optB86b-vdW predicts that SnSe2 (P-3c1, trigonal) has a total magnetic moment per atom of 0.0 Bohr magnetons per atom.
PBE predicts that CeRe2 (Fd-3m) has a total magnetic moment per atom of 0.0 Bohr magnetons per atom.
r2SCAN gives BaCu5Se4 (I-4, tetragonal) a total magnetic moment per atom of 0.0 Bohr magnetons per atom.
r²SCAN+D4 predicts that orthorhombic GeS (Pnma) has a total magnetic moment per atom of 0.0 Bohr magnetons per atom.
r²SCAN+rVV10 gives Na2PdH6 (Fm-3m) a total magnetic moment per atom of 0.0 Bohr magnetons per atom.
PBE predicts that NaW2P3 (P63/mmc) has a total magnetic moment per atom of 0.0 Bohr magnetons per atom.
r2SCAN gives Np2Ni3As4 (Pm, monoclinic) a total magnetic moment per atom of 0.0 Bohr magnetons per atom.
r2SCAN predicts that NaLaSiSe4 (Ama2, orthorhombic) has a total magnetic moment per atom of 0.0 Bohr magnetons per atom.
r2SCAN predicts that AcIr3B2 (Cmcm, orthorhombic) has a total magnetic moment per atom of 0.0 Bohr magnetons per atom.
r2SCAN gives PtIn (P6/mmm) a total magnetic moment per atom of 0.0 Bohr magnetons per atom.
r2SCAN predicts that Cs2AgRhF6 (Fm-3m, cubic) has a total magnetic moment per atom of 0.0 Bohr magnetons per atom.
BEEF-vdW gives calcite-type ScBO3 a total magnetic moment per atom of 0.0 Bohr magnetons per atom.
r2SCAN gives LaPtSi3 (P4/nmm) a total magnetic moment per atom of 0.0 Bohr magnetons per atom.
r2SCAN gives K2ZrTeO6 (R3, rhombohedral) a total magnetic moment per atom of 0.0 Bohr magnetons per atom.
r2SCAN predicts that Mo5Si2N8 (P-6m2) has a total magnetic moment per atom of 0.0 Bohr magnetons per atom.
r2SCAN predicts that LiBaPt (P4/nmm, tetragonal) has a total magnetic moment per atom of 0.0 Bohr magnetons per atom.
r2SCAN predicts that GdNi4Au (F-43m) has a total magnetic moment per atom of 0.9 Bohr magnetons per atom.
PBE predicts that HfRe2 (P6_3/mmc, hexagonal) has a total magnetic moment per atom of 0.0 Bohr magnetons per atom.
r2SCAN gives SrCa4O5 (R-3m) a total magnetic moment per atom of 0.0 Bohr magnetons per atom.
r²SCAN+rVV10 gives TlCdAsS3 (Pmn2_1, orthorhombic) a total magnetic moment per atom of 0.0 Bohr magnetons per atom.
r2SCAN predicts that Ta4NbC5 (P63/mmc) has a total magnetic moment per atom of 0.0 Bohr magnetons per atom.
r²SCAN+rVV10 predicts that KIr2P2 (I4/mmm) has a total magnetic moment per atom of 0.0 Bohr magnetons per atom.
PBE predicts that PdCu2 (P-3m1, trigonal) has a total magnetic moment per atom of 0.0 Bohr magnetons per atom.
r2SCAN predicts that ZrIrAl5 (P4/mmm, tetragonal) has a total magnetic moment per atom of 0.0 Bohr magnetons per atom.
r²SCAN+rVV10 gives Ba3HfTi2O9 (P-3m1, trigonal) a total magnetic moment per atom of 0.0 Bohr magnetons per atom.
r²SCAN+rVV10 gives BaSn2N2 (P-3m1) a total magnetic moment per atom of 0.0 Bohr magnetons per atom.
r2SCAN gives LiMgAlF6 (R3, rhombohedral) a total magnetic moment per atom of 0.0 Bohr magnetons per atom.
r²SCAN+rVV10 gives Ca2MgSb2 (Pnma, orthorhombic) a total magnetic moment per atom of 0.0 Bohr magnetons per atom.
r2SCAN gives ZrPtGe (Pnma, orthorhombic) a total magnetic moment per atom of 0.0 Bohr magnetons per atom.
r²SCAN+U predicts that hashemite (BaCrO4) has a total magnetic moment per atom of 0.0 Bohr magnetons per atom.
r2SCAN predicts that CsBaPt4 (F-43m, cubic) has a total magnetic moment per atom of 0.0 Bohr magnetons per atom.
PBEsol gives Nd2CuAgPb2 (P3m1) (remark: 4f moments left out) a total magnetic moment per atom of 0.0 Bohr magnetons per atom.